DFT results

MgO, vacancy on the magnesium sublattice paired with sodium incorporated on the magnesium sublattice, charge 0, spin 3/2, about Cs symmetry, nucleus: Na with 6 O at 2.21 to 2.25 Å, part of the defect, 2.25 Å from the atom with the most spin by HSE06 (remark: the isotropic part lacks core polarization) -> isotropic ²³Na hyperfine coupling a -2.18 MHz, axial ²³Na hyperfine coupling b (A∥ = a + 2b) -0.52 MHz
ZnO, sulfur incorporated on the oxygen sublattice paired with sodium incorporated on the zinc sublattice, charge 0, spin 1/2, about C3v symmetry, nucleus: Na with 4 O at 2.13 to 2.54 Å and 1 S at 2.60 Å, part of the defect, 2.6 Å from the atom with the most spin by PBEsol on HSE06 geometries (remark: this charge is never the stable one; not a gapped ground state in this method; the isotropic part lacks core polarization) -> isotropic ²³Na hyperfine coupling a -4.64 MHz, axial ²³Na hyperfine coupling b (A∥ = a + 2b) 1.91 MHz
C (Fd-3m), Na on C's site, charge -1, spin 1, about C2v symmetry, nucleus: Na with 12 C at 1.87 to 2.57 Å, part of the defect, 1.87 Å from the atom with the most spin by r²SCAN on HSE06 geometries (remark: the isotropic part lacks core polarization) -> isotropic ²³Na hyperfine coupling a -13.2 MHz, axial ²³Na hyperfine coupling b (A∥ = a + 2b) -17.2 MHz